At the MACE-MPA-0 (machine-learned potential) level, Ag1 Pt2 Te3 (P-3m1) shows a bulk modulus of 51 GPa.